First-principles data

| formula | symmetry | case | method | remark | result |
|---|---|---|---|---|---|
| t-phase Hf₀.₅Zr₀.₅O₂ (P42/nmc) with 9.38% Be (cation-site basis) and 4.69% compensating O vacancies (O-site basis) | - | fully relaxed Zr₁₅Hf₁₄Be₃O₆₁ supercell, one special quasi-random structure | r2SCAN+rVV10 | this method missed its lab check; the tetragonal cell is distorted, and is tetragonal only on average | direction-averaged clamped-strain static permittivity 30.7; minimum principal value of the static relative permittivity tensor at fixed strain 22.9; intermediate principal value of the clamped static dielectric tensor 31.1; largest principal static εr at constant strain 38.1 |
| HfCl₄ adsorbed on the clean Cu(100) surface | - | adsorbed without dissociation, 0.99/nm² | rev-vdW-DF2 | the same calculation in r2SCAN+rVV10 missed its lab check | adsorbate binding energy Eb (more negative = stronger binding) -1.14 eV |
| PO⁻ formation by electron attachment to gas-phase PO₂ with loss of a neutral oxygen atom | - | - | CCSD(T)//ωB97X-D3(BJ) | not checked against measurements | 0 K thermochemical threshold energy 4.04 eV |
| InAs | F-43m | C on As's site at the intrinsic stacking fault on (111), charge -1, relative to its site in the bulk on the polar fault's lower-energy side | HSE06 on r2SCAN geometries (VASP) | not checked against measurements; uncertain by about 0.005 eV from the potential step across the fault | site energy E_site in hexagonal (ABA) stacking at a distance of 0.4 Å from the central plane of the fault in the anion-face direction 0.033 eV; E_site at d = 3.1 Å from the fault center (cation-face side, hexagonal layer) 0.039 eV; relative energy of the site in a cubic-stacked layer 4.0 Å from the fault centre towards the anion-terminated face 0.007 eV |
| MoOCl₄ on TiN(111) terminated by a complete O layer in the following N positions, with H on one third of the O | - | adsorbed without dissociation, 1.08/nm² | vdW-DF2 | not checked against measurements; an idealized termination; a bond of the surface opens | adsorbate binding energy Eb (more negative = stronger binding) -2.21 eV |
| wurtzite-phase AlN(0001) capacitor with SrO-terminated SrRuO₃(001) top and bottom electrodes shorted together | - | 8 cation planes thick, cubic perovskite SrRuO3 strained to fit the film, abrupt single-domain model, planes counted from the interface that the polarization points away from | r2SCAN+rVV10 | not checked against measurements; an electrode reconstructed | Bader charge averaged over the cations in cation plane 7 2.40 e; Bader charge averaged over the cations in cation plane 8 2.39 e |
| amorphous InGaZnO₄ with a low mass density of 4.75 g cm⁻³ | - | In atom (bonded to 5 O; to 6 O without the defect; 2.01 Å from the defect) at an O vacancy (charge 0; the missing O was bonded to 3 In; nearest metals In at 1.7 Å, In at 1.9 Å, In at 2.0 Å, Zn at 3.1 Å and Zn at 3.4 Å) | DFT-r2SCAN | such values missed their lab check, which had only other elements; a learned potential made the glass | ¹¹⁵In quadrupolar coupling constant C_Q -257 MHz; quadrupole asymmetry parameter η 0.46 |
| dissociative electron ionisation of an isolated MgF molecule (products: Mg, F⁺, 2 e⁻) | - | - | CCSD(T)//ωB97X-D3(BJ) | not checked against measurements | 0 K thermochemical threshold energy 21.83 eV |
| carbon-doped oxide (SiCOH) with two CH3 for every three Si (amorphous Si₂₇C₁₈O₄₅H₅₄ model) | - | one Cl2 molecule, lowest-energy solute site in one amorphous cell, centred 2.81 Å from the nearest atom of the solute-free host, minimum solute–host separation r(Cl–O) = 2.67 Å | PBE0-D3(BJ) on r2SCAN+rVV10 geometries | not checked against measurements; the glass is a bond-switching model; for the intact gas, which may also react with the glass | gas insertion energy E_ins (w.r.t. the free gas, negative for binding) -0.41 eV |
| amorphous In-Ga-Zn oxide (In:Ga:Zn = 2:1:2) | - | Zn atom (bonded to 4 O; 2.72 Å from the defect) at interstitial H (charge -1; as a hydroxyl; nearest metals Zn at 2.4 Å, In at 2.5 Å, Zn at 2.7 Å, Zn at 2.7 Å and In at 2.9 Å) | DFT-r2SCAN | such values missed their lab check; a learned potential made the glass; metals trap two of the electrons, and in HSE06 such forms are almost never as stable as charge +1; includes a lasting rearrangement of the glass | ⁶⁷Zn quadrupolar coupling constant C_Q 13.5 MHz; quadrupole asymmetry parameter η 0.31 |
| glassy HfOF₂ | - | reaction Hf* + 4 F* + 2 Al(CH3)3(g) → Hf vacancy + HfF2(CH3)2(g) + 2 AlF(CH3)2(g) at a top Hf atom (originally bonded to 6 F), 1.39 nm² slab cell | HSE06-D3(BJ)//r2SCAN+rVV10 | r2SCAN+rVV10 missed its lab check on which materials etch; one site of one small amorphous model | total reaction energy per atom removed 2.91 eV |
| α-cristobalite SiO2(101) with 4.9 single silanols per nm² | - | reaction O-SiMe3* + HfCl4 → O-HfCl3* + SiMe3Cl (inhibitor's displacement; following O-H* + SiMe3(NMe2) → O-SiMe3* + HNMe2; the grafted Si is bonded to one O of the surface), 1.63 nm² cell | transition-state theory on RPBE//r2SCAN+rVV10 | not checked against measurements | lg(r/s⁻¹) per free surface site, gas → TS, 1 Torr, 100 °C -39.3; lg(r/s⁻¹) per free surface site, gas → TS, 1 Torr, 200 °C -31.2; lg(r/s⁻¹) per free surface site, gas → TS, 1 Torr, 300 °C -25.9; lg(r/s⁻¹) per free surface site, gas → TS, 1 Torr, 400 °C -22.1 |
| pristine platinum (111) substrate | - | surface Pt atom (bonded to 9 Pt, and to Cl of the adsorbate; level with the adsorbate-free surface's top heavy atom; one of 3 alike) beside the adsorbed product of the step MoO2Cl2 → MoO2Cl* + Cl*, surface concentration Γ = 0.94 nm⁻² | r2SCAN+rVV10 | the program warned about the relaxation's electronic state; the product may have lower forms | d_min(Pt–Pt) 2.68 Å; length of the longest platinum–platinum bond 2.99 Å; Pt–Cl(ads) bond length 2.48 Å |
| Ti(CH3CH(CH2)CH3)CpCl2 adsorbed on Al-terminated γ-TiAl(110) | - | - | rev-vdW-DF2 | - | net Bader charge of the adsorbate -1.89 e; ΔΦ upon adsorption (1 adsorbate per 1.83 nm²) -0.10 eV; highest-frequency harmonic mode of the adsorbate 3142 1/cm |
| the second transition state in the aqueous cleavage of the Si-O bond of Si(OSiH3)F2-OSiH3 (a cluster model of SiO2) by acetic acid | - | 3 further explicit waters, etchant at 1 mol/L, associative path; at this point: Si-O breaks and 2 H transfers | B3LYP-D4/C-PCM | - | distance between the central Si and the leaving O 2.283 Å; absolute value of the imaginary frequency 162 1/cm |
| aqueous cleavage of the Si-As bond of SiH2(OH)-AsH2 (a cluster model of arsenic-doped silicon) by HF | - | microsolvated by 3 extra waters, 1 mol/L etchant, associative route | ωB97M-V/C-PCM//B3LYP-D4 | this method missed its lab check | free energy of the pre-reaction complex with respect to the isolated reactants at 25 °C 26.6 kJ mol⁻¹; free energy of TS1 with respect to the isolated reactants at 25 °C (Si–F formation with 2 H transfers) 60.7 kJ mol⁻¹; ΔG(INT) vs. separated reactants (adduct, 25 °C) 50.6 kJ mol⁻¹; free energy of the second transition state (Si–As bond breaking and 2 hydrogen transfers) with respect to the isolated reactants at 25 °C 57.9 kJ mol⁻¹; ΔG of the product complex vs. separated reactants (25 °C) -67.3 kJ mol⁻¹ |
| the intermediate in the aqueous cleavage of the Ge-Cl bond of Ge(OH)3-Cl by HF2⁻ | - | 3 further explicit waters, etchant at 1 mol/L, associative path; at this point: adduct | ωB97M-V/SMD//B3LYP-D4 | - | Wiberg bond order between the central Ge and the leaving Cl 0.55; IAO net charge q(Ge) of the central atom 1.66 e; partial charge on the leaving chlorine from intrinsic atomic orbital analysis -0.55 e; new-bond Ge–F Wiberg index 0.49 |
| FeSi-type RuSi | - | Co in an interstitial position | DFT-r2SCAN | a lower state may be missing | number of singly occupied orbitals in the +1 charge state 2; number of singly occupied orbitals in the -1 charge state 0.0; local magnetic moment on the Co atom in charge state +1, within its PAW sphere 1.04 μ_B |
| fcc Ir(111)/F (3.5 atoms/nm²)/fcc Ir(111) interface | - | sequence from the lowest layer up, close-packed rows parallel, top and bottom leads aligned | DFT-r2SCAN | an idealized interface | Q_Bader/A of the F -2.1 e/nm² |
| Gd-doped layered hexagonal Al₀.₆₇Sc₀.₃₃N (4.17% of cation sites, layers held flat) | - | fully relaxed Al₃₀Sc₁₆Gd₂N₄₈ supercell, one special quasi-random structure | r2SCAN+rVV10 | - | Bader charge of Al (average) 2.50 e; Bader charge of Sc (average) 1.88 e; Bader charge of Gd (average) 1.84 e; Bader charge of N (average) -2.27 e |
| amorphous Si3N4 with 4.3 F and 4.3 NH per nm² | - | reaction N-H* + Ru(tmm)(CO)3 → N-Ru(CO)3(tmm·H)* (Ru(tmm)(CO)3 = tricarbonyl(trimethylenemethane)ruthenium), 1.16 nm² cell | optB88-vdW//r2SCAN+rVV10 | not checked against measurements; its edge-sharing tetrahedra may be unusually reactive; one patch of a glass that a learned potential made; the slab has a lower form | energy of the adsorbed products relative to the separated reactants -0.55 eV |
| HfCp(NMe2)3 adsorbed on bare Ti(0001) | - | adsorbed without dissociation, 0.84/nm² | r2SCAN+rVV10 | the slab's magnetism is unchecked; the slab's magnetism is probably much exaggerated; at best metastable, as a reacted form is lower in r2SCAN+rVV10; some Bader basins are ill defined | net Bader charge of the adsorbate -2.17 e |
| SiC | P6₃mc, hexagonal | As substituting for C at the (0001) single Shockley-type stacking fault, (3,1) in Zhdanov notation,, polytype: 4H, Zhdanov order: toward the Si face, charge: +1, reference: same defect at the bulk cubic site on the polar fault's lower-energy side | PBEsol on rescaled r2SCAN geometries (VASP) | not checked against measurements; uncertain by about 0.005 eV from the potential step across the fault | site energy at 0.9 Å from the fault center toward the cation face (cubic stacking) 0.108 eV; relative energy of the site in a cubic-stacked layer 1.6 Å from the fault centre towards the anion-terminated face 0.012 eV; site energy E_site in hexagonal (ABA) stacking at a distance of 4.1 Å from the central plane of the fault in the anion-face direction 0.012 eV |
| gaseous tetrakis(diethylamido)hafnium (Hf(NEt2)4) | - | C atom (bonded to 3 H and C; one of 8 alike), free molecule | r2SCAN+rVV10 | - | internuclear distance of the carbon-hydrogen bond 1.09 Å; C-C bond distance 1.52 Å |